Calculated properties

Compound; Space group; Theory; Remark; Result
KNaSmNbO5; P4/nmm; HSE; 4f levels left out; calculated direct gap Eg^dir 4.96 eV
Na2Nb2SeS3; P3m1; r²SCAN shifted to the HSE06 gap; -; "ordinary refractive index at 589 nm 4.87; refractive index along the c axis at 589 nm 3.18"
LiTlHPO3; C2; r²SCAN+rVV10; -; "lithium electric field gradient (Vzz) -0.025 ×10²¹ V/m²; EFG asymmetry (Li) 0.94; unsigned quadrupole coupling constant (QCC) of Li 0.024 MHz; highest ν_NQR(Li) 0.014 MHz; thallium electric field gradient (Vzz) -6.71 ×10²¹ V/m²; EFG asymmetry (Tl) 0.60"
Tm2CdGe2; P4/mbm; r²SCAN; -; "shear elastic modulus 54.7 GPa; Young's modulus 135 GPa; ν 0.24; density ρ 9.27 g/cm³; modulus of hydrostatic compression 85.1 GPa; A^U 0.60"